Calculated properties

formula & space group & system & theory & atomic volume [Å³/atom] \\
\hline
InAlSe₂Te & Cm & (001) biaxial strain, ε = -0.8% & rVV10 & 26.9 \\